Computed values

Ca₃Cu₃As₂Sb in P6̄2m
functional: PBEsol
remark: without LO-TO splitting
highest optical phonon frequency at Γ: 275 cm-1

BaNiPdP₄ in I4̄m2, -1.5% uniaxial strain along [100], other dimensions held
functional: HSE06
computed bandgap: 0.00 eV

IrCo₄Ni in P3m1
functional: MACE-MPA-0 (machine-learned potential)
VRH shear modulus G: 106.5 GPa
Young's modulus E in the Hill approximation: 275.7 GPa
second-order elastic constant C11: 407.8 GPa
second-order elastic constant C12: 171.3 GPa
second-order elastic constant C13: 120.3 GPa
second-order elastic constant C33: 381.9 GPa

Sr₂SnGeO₆ in C2/m
functional: PBEsol
V/N: 12.1 Å^3/atom

Ta₂Cu₃ in I4/mmm
functional: PBEsol
V/N: 13.9 Å^3/atom

Mn₃NbZn₈ in P3m1
functional: PET-OMat-S (machine-learned potential)
V/N: 14.6 Å^3/atom

Mg₆GeO₈ in Fm3̄m, -0.8% biaxial strain in the (001) plane
functional: PBEsol
E_strained − E_unstrained: 1.299 meV atom⁻¹
mean in-plane stress σ∥ (positive = tensile): -2.429 GPa

Ba₆Sr₅CaMg₄ in C2/m, +2% biaxial strain in the (010) plane
functional: MACE-MPA-0 (machine-learned potential)
E_strained − E_unstrained: 2.512 meV atom⁻¹
mean in-plane stress σ∥ (positive = tensile): 0.412 GPa